Computed values

When strontium acetylide-II is calculated with PBE, the lowest Γ-point phonon frequency excluding acoustic modes (imaginary reported as negative) is 51.31 1/cm, the mean clamped-ion dielectric constant is 3.536 and the isotropically averaged refractive index n(λ → ∞) is 1.881.
We ran MACE-MPA-0 (machine-learned potential) on PbAl2ZrO6 (R32) and found that its lowest Γ-point phonon frequency excluding acoustic modes (imaginary reported as negative) is -245.6 1/cm.
When ZrVSi$_2$ (#47) is calculated with PET-MAD-S 1.6 (machine-learned potential), the lowest Γ-point phonon frequency excluding acoustic modes (imaginary reported as negative) is -149.1 1/cm.
When In$_2$GaSb$_3$ (#156) is calculated with PET-OMAD-S (machine-learned potential), the lowest Γ-point phonon frequency excluding acoustic modes (imaginary reported as negative) is 34.23 1/cm.
We ran rigid-ion Morse (force field) on Cu$_2$O (red copper oxide) (#224) ((001)-plane biaxial strain: +1.2%) and found that its lowest Γ-point phonon frequency excluding acoustic modes (imaginary reported as negative) is -46.84 1/cm.
We ran MACE-MPA-0 (machine-learned potential) on Ir2PtRuSi4 (Pm) and found that its lowest Γ-point phonon frequency excluding acoustic modes (imaginary reported as negative) is 73.12 1/cm.
When LaCu2In (Fm-3m) (-3% uniaxial strain along [111]) is calculated with WC, the lowest Γ-point phonon frequency excluding acoustic modes (imaginary reported as negative) is 89.15 1/cm.
We ran PET-OMat-S (machine-learned potential) on hcp Cd (P63/mmc) (at 2 GPa) and found that its lowest Γ-point phonon frequency excluding acoustic modes (imaginary reported as negative) is 50.15 1/cm.
When CuPt-ordered InAlP2 (R3m) is calculated with PBEsol, the lowest Γ-point phonon frequency excluding acoustic modes (imaginary reported as negative) is 74.88 1/cm and the mean clamped-ion dielectric constant is 9.495.
We ran PBEsol on SbGaN$_2$ (#156) and found that its lowest Γ-point phonon frequency excluding acoustic modes (imaginary reported as negative) is 70.79 1/cm.
We ran PBE on SiGe$_2$C (#115) and found that its lowest Γ-point phonon frequency excluding acoustic modes (imaginary reported as negative) is 125.5 1/cm.
When InGaSeTe (R3m) (-1.5% biaxial strain in the (0001) plane) is calculated with LDA, the lowest Γ-point phonon frequency excluding acoustic modes (imaginary reported as negative) is 41.89 1/cm.